Computed values

## orthorhombic C4OTi5 (space group Immm, no. 71)
r²SCAN results
occupation n_3d per Ti atom: 2.7
occupied Ti 3d band centre relative to E_F: -3.74 eV
occupation n_2p per C atom: 3.4
occupied C 2p band centre relative to E_F: -3.66 eV
occupation n_2p per O atom: 5.0
occupied O 2p band centre relative to E_F: -6.79 eV

## tetragonal IrO6Y2 (space group P42/mnm, no. 136)
r²SCAN results
electron DOS effective mass: 4.3 m_0
electron effective density of states (Nc) at room temperature: 2.3e+20 per cm³
energy offset of the next same-spin conduction band: 0.00 eV
valence-band hole effective mass: 2.0 m_0
m_dh*: 2.1 m_0
effective density of states in the valence band at room temperature: 7.6e+19 per cm³

## Ti2Rh5Al (space group Pbam)
r²SCAN results
Al quadrupolar coupling constant C_Q (absolute value): 4.71 MHz
max. NQR freq. (Al): 1.34 MHz

## hexagonal Sb2Ti6V (space group P-62m, no. 189)
r²SCAN results
Sb quadrupolar coupling constant C_Q (absolute value): 76.5 MHz
max. NQR freq. (Sb): 23.0 MHz

## tetragonal Cs2Cu2F7Tl (space group I4/mmm, no. 139)
r²SCAN results
heat of formation: -2.2 eV atom⁻¹

## monoclinic C3MnS6Ta6 (space group C2/m, no. 12)
r²SCAN results
mean Mn Bader volume: 11.1 Å3
mean Ta Bader volume: 11.6 Å3
mean C Bader volume: 11.8 Å3
mean S Bader volume: 22.6 Å3

## triclinic CuMo12O48Zn11 (space group P1, no. 1)
r2SCAN+U results
onset of opposite-spin states below the top of the valence band: 0.02 eV
opposite-spin conduction band edge above the CBM: 1.47 eV

## monoclinic CrF6U (space group C2/m, no. 12)
r2SCAN+U results
effective density of states in the valence band at room temperature: 4.2e+20 per cm³
ΔE to next VB (same spin): 0.87 eV

## CaIrF5 (space group C2/c)
r²SCAN results
SOC-corrected cohesive energy: 4.52 eV atom⁻¹

## monoclinic C6H18Cl2N6Pt (space group P21/c, no. 14)
r2SCAN+rVV10 results
calculated band gap: 3.0 eV

## orthorhombic Ca3Pt2Sn7 (space group Cmmm, no. 65)
r²SCAN results
Ca 3d projected DOS at the Fermi level (states/eV per Ca atom): 0.30
Pt 5d projected DOS at the Fermi level (states/eV per Pt atom): 0.24
Sn 5s projected DOS at the Fermi level (states/eV per Sn atom): 0.094
Sn 5p projected DOS at the Fermi level (states/eV per Sn atom): 0.41

## monoclinic Mn3O16Te2Ti3 (space group Cm, no. 8)
r2SCAN+U results
occupation n_5p per Te atom: 1.2
DOS-weighted average of E − E_VBM over occupied Te 5p states: -7.30 eV
occupation n_2p per O atom: 5.0
DOS-weighted average of E − E_VBM over occupied O 2p states: -4.27 eV

## K2NaUTe4 (space group P2/m)
r2SCAN+rVV10 results
average Bader charge of K: 0.79 e
average Bader charge of Na: 0.85 e
average Bader charge of U: 1.79 e
average Bader charge of Te: -1.05 e

## monoclinic S8Sc5Tl (space group C2/m, no. 12)
r2SCAN + SOC results
valence-band spin splitting: 0.00 meV
VB spin-splitting coefficient α: 0.00 eV Å
magnitude of the conduction-band spin splitting: 0.00 meV
k-linear conduction-band spin-splitting coefficient: 0.00 eV Å

## orthorhombic CeCoKSe3 (space group Cmcm, no. 63)
r2SCAN+rVV10 results
heat of formation: -1.4 eV atom⁻¹

## monoclinic C6H6IKO4S (space group P21/c, no. 14)
r2SCAN + SOC results
valence-band spin splitting: 0.00 meV
VB spin-splitting coefficient α: 0.00 eV Å
magnitude of the conduction-band spin splitting: 0.00 meV
k-linear conduction-band spin-splitting coefficient: 0.00 eV Å

## tetragonal P2Pd7SnTe2 (space group I4/mmm, no. 139)
r²SCAN results
abs. cross section per particle volume (small sphere in water, 400–700 nm): 17 μm²/μm³
abs. cross section per particle volume (small sphere in water, 700–1350 nm): 3.4 μm²/μm³

## trigonal Ca6Cl2IN3 (space group P-3m1, no. 164)
HSE results
calculated minimum direct energy gap: 3.52 eV
calculated E_g^SOC: 3.02 eV
calculated min. direct gap (incl. SOC): 3.29 eV

## monoclinic Mg3Ru2Y2 (space group C2/m, no. 12)
r²SCAN results
B_0: 64 GPa

## rhombohedral Cl8Na2Ni3 (space group R-3m, no. 166)
r2SCAN+U results
occupation n_3d per Ni atom: 8.3
DOS-weighted average of E − E_VBM over occupied Ni 3d states: -2.95 eV
occupation n_3p per Cl atom: 5.6
DOS-weighted average of E − E_VBM over occupied Cl 3p states: -1.81 eV

## BaPb2Se3 (space group Immm)
r2SCAN + SOC results
valence-band spin splitting: 0.00 meV
VB spin-splitting coefficient α: 0.00 eV Å
magnitude of the conduction-band spin splitting: 0.00 meV
k-linear conduction-band spin-splitting coefficient: 0.00 eV Å

## orthorhombic K2O4Se (space group Fddd, no. 70)
r²SCAN results
occupation n_3p per K atom: 6.0
DOS-weighted average of E − E_VBM over occupied K 3p states: -10.94 eV
occupation n_4p per Se atom: 1.4
DOS-weighted average of E − E_VBM over occupied Se 4p states: -4.73 eV
occupation n_2p per O atom: 5.0
DOS-weighted average of E − E_VBM over occupied O 2p states: -1.66 eV

## tetragonal CsI2K2ORb (space group I4mm, no. 107)
r2SCAN+rVV10 results
bulk-to-shear modulus ratio: 3.03
v_l: 2.52 km/s
transverse wave speed c_T: 1.21 km/s
Debye velocity: 1.36 km/s
T_D: 121 K
minimum lattice thermal conductivity: 0.24 W/m·K

## trigonal Bi2Se3 (space group P-3m1, no. 164)
r2SCAN+rVV10 results
average Bader charge of Bi: 1.11 e
average Bader charge of Se: -0.74 e